DFT results

According to RPBE, Ni at the (11-23)[1-100] symmetric tilt grain boundary in hcp Ru (1.21 solute atoms per nm²) (remark: the same calculation in r2SCAN missed its lab check) has a ΔE_seg of the lowest-energy segregation site vs. the most stable bulk Ru site (negative = favourable) of -0.36 eV.